DFT results

| Compound | Symmetry | Case | Functional | Remark | Isotropic ⁹¹Zr HFCC [MHz] |
|---|---|---|---|---|---|
| monoclinic ZrO2 | P21/c | C on O's site next to Hf on Zr's site, charge -1, spin 1/2, on the O site with 4 Zr at a mean 2.21 Å, about C1 symmetry, nucleus: Zr with 6 O at 2.05 to 2.31 Å and 1 C at 2.27 Å, 2.27 Å from the atom with the most spin | PBEsol on HSE06 geometries | this charge is never the stable one; the isotropic part is numerically unsure by about 3 MHz; the isotropic part lacks core polarization | -66.3 |